intermetallic MgBi (space group P-6m2, No. 187) (+2% biaxial strain parallel to (0001), zero out-of-plane strain) was studied in DFT-PBE, where its electronic density of states near the Fermi level (within about 0.2 eV) equals 0.536 states/eV per atom and its average band velocity magnitude at E<sub>F</sub> equals 9.779 10⁵ m/s.